DFT results

## 4H-carborundum, vanadium incorporated on the Si sublattice complexed with a C vacancy, 4H polytype, charge +2, spin 1/2, on the hexagonal site of C and the quasi-cubic site of Si, about Cs symmetry, nucleus: Si with 4 C at 1.88 to 1.90 Å, 3.23 Å from the atom with the most spin, mean of 2 alike
DD-PBE0 on HSE06 geometries results
net spin on the atom (in its Voronoi cell): 0.005 electrons